Simulation summary

| formula | symmetry | case | functional | remark | result |
|---|---|---|---|---|---|
| RbSnBi | P63mc | Ga substituting for Sn, 1 in 8 | SevenNet-l3i5+D3(BJ) (machine-learned potential) | - | substitution energy 0.21 eV |
| Ni<sub>2</sub>Si<sub>2</sub>TiW(010) surface | P2<sub>1</sub>/m, monoclinic | 9.0 Å film | LDA | - | density of states within about 0.2 eV of the Fermi level 0.743 states/eV per atom |
| Sr2UCu2S5 | C2/m | - | optPBE-vdW | - | largest spin moment on one atom 1.987 μB |
| Li<sub>2</sub>S<sub>4</sub>ThTl<sub>2</sub> | C2/m, monoclinic | - | EV93 | - | theoretical widest gap near the Fermi level 2.459 eV; theoretical gap between filled and empty levels 2.459 eV |
| Pd<sub>2</sub>Pt<sub>2</sub>Sn | - | (100)-cut slab, about 9 Å thick ({100} on the underlying tetragonal axes), with Cu for the outermost Pd | r2SCAN | - | density of states within about 0.2 eV of the Fermi level 0.449 states/eV per atom |
| GaPt<sub>3</sub>Sr<sub>4</sub> | Pmm2, orthorhombic | neutral gallium-on-platinum antisite (next to 2 Ga), 32-atom cell | TASK | - | density of states within about 0.4 eV of the Fermi level 0.345 states/eV per atom |
| MgS<sub>8</sub>Ti<sub>4</sub> | R-3m, rhombohedral | nitrogen dopant on a sulfur site (3-fold site), 1 in 32 | r2SCAN | - | lattice constant a 6.833 Å; lattice constant c 18.49 Å; mean distance from the doped site to its 3 nearest neighbours 1.921 Å; change in volume per atom -0.320 % |
| ordered In<sub>0.375</sub>Ga<sub>0.25</sub>Al<sub>0.375</sub>As | P222, orthorhombic | neutral indium vacancy (site 2 of 3), 32-atom cell, from the pure elements | r2SCAN+D3(BJ)-ATM | - | formation energy 3.98 eV |
| Sc5Co2In4 | Pbam | (100) surface, 3.7 Å film | PBEsol | - | density of states within about 0.2 eV of the Fermi level 1.082 states/eV per atom; spin polarisation near the Fermi level 9.32 %; largest spin moment on one atom 0.660 μB |
| BaCu2P2 | I4/mmm | (101) surface, 11.3 Å film | HSE06 | doubtful: it includes the strain energy of another functional's geometry | surface energy 0.70 J/m2 |
| Co<sub>3</sub>FePd<sub>2</sub> | P-3m1, trigonal | - | MACE-MPA-0 (machine-learned potential) | - | bulk modulus 172 GPa |
| Cd<sub>3</sub>Se<sub>2</sub>Te | Imm2, orthorhombic | - | MACE-MPA-0 (machine-learned potential) | - | formation energy -0.58 eV/atom |
| Cu<sub>6</sub>O<sub>8</sub>Sc | Fm-3m, cubic | - | PBEsol | - | density of states within about 0.4 eV of the Fermi level 0.435 states/eV per atom |
| φ-AgIn2 | I4/mcm | Au substituting for Ag, 1 in 8 | PBEsol | - | substitution energy -0.41 eV |
| ordered Zr<sub>0.5</sub>Ti<sub>0.5</sub>N | P-3m1, trigonal | neutral titanium-on-zirconium antisite, 32-atom cell, from the pure elements | r2SCAN | - | formation energy 0.16 eV |
| zircon-type LuVO4 | I41/amd | H substituting for O, 1 in 24 | r2SCAN | - | substitution energy 4.72 eV |